- PdRuSi₄ (space group R-3m): PBE average DOS within approximately ±0.4 eV of the Fermi level 0.355 states/eV per atom
- SnCuAg₂ (space group Pmm2): PW91 (remark: doubtful: it includes the strain energy of another functional's geometry) heat of formation 0.1 eV per atom